Y-Mg-Ni compound Y2MgNi2 [No. 71] by r²SCAN => N(E_F) 0.69 per eV per atom
strontium chromium phosphide (Sr3CrP3) [No. 64] by r2SCAN+rVV10 => average spin moment per Cr atom including induced moments 3 μB
Pt5GeSb [No. 123] by r²SCAN => volume-normalized absorption cross section of a small nanosphere in water (400–700 nm) 11 μm²/μm³, volume-normalized absorption cross section of a small nanosphere in water (700–1350 nm) 3.1 μm²/μm³
rubidium silver magnesium fluoride (Rb3Ag2MgF9) [No. 164] by r²SCAN => formation energy from the elements -2.54 eV per atom
Lu3Os4Si13 [Pm-3n] by r²SCAN => occupation n_5d per Lu atom 2.2, occupied Lu 5d band center relative to the Fermi level -3.36 eV, occupation n_4f per Lu atom 14, occupied Lu 4f band center relative to the Fermi level -4.86 eV, occupation n_5d per Os atom 7.3, occupied Os 5d band center relative to the Fermi level -3.26 eV
Ca2LiAtO6 [No. 148] by r2SCAN shifted to the HSE06 gap => n_∞ 1.97, high-frequency relative permittivity 3.90, n(589 nm) 2.04, optical birefringence (λ → ∞) 0.020, birefringence at a wavelength of 589 nm 0.036, Abbe value 17
gold indium germanide (Au4In3Ge) [No. 25] by r²SCAN => occupation n_5d per Au atom 9.6, occupied Au 5d band center relative to the Fermi level -4.99 eV, occupation n_5s per In atom 1.4, occupied In 5s band center relative to the Fermi level -5.33 eV, occupation n_5p per In atom 2.0, occupied In 5p band center relative to the Fermi level -4.01 eV
Np-Fe compound NpFe [No. 227] by r²SCAN => net magnetization 0.52 Bohr magnetons per atom
kieserite-type CoSO4·H2O by HSE06 => calculated band-gap energy 4.90 eV
Li6HO5P [No. 216] by r²SCAN => formation energy from the elements -2.05 eV per atom
potassium lead chloride (KPbCl3) [No. 63] by r2SCAN+rVV10 => energy above the convex hull 26 meV per atom, cohesive energy E_c 3.38 eV per atom, calculated density 3.96 g/cm3, ΔH_f (incl. SOC) -1.721 eV per atom
FeNb3P6O24 [No. 146] by r2SCAN+U shifted to the HSE06 gap => direct absorption onset at α = 1 μm⁻¹ 4.47 eV, calculated onset–gap separation (E_onset − E_gap) 0.04 eV, direct absorption onset at α = 10 μm⁻¹ 4.71 eV, direct absorption coefficient at 589 nm 0.00 per μm, ideal solar cell efficiency η (thickness L = 0.5 μm, direct absorption) 0.0 %